Simulation summary

Within GGA-PBE, silver bismuth tetraiodide in Imma, no. 74 (under +4.5% shear between [100] and [001]) (remark: doubtful) is found to have an electron effective mass of 0.41 electron masses.
iodine trifluoride in Cmc2_1, no. 36 (under +1.5% shear between [001] and [010]) was studied in revTPSS, where its electron effective mass equals 2.85 electron masses.
Within GGA-PBE, Sr2PbHf3O9 in P4/mmm (at 4 GPa) is found to have an electron effective mass of 0.83 electron masses.
Within LDA, Zr2PbCaO6 in Pmm2, no. 25 (remark: doubtful) is found to have an electron effective mass of 0.90 electron masses.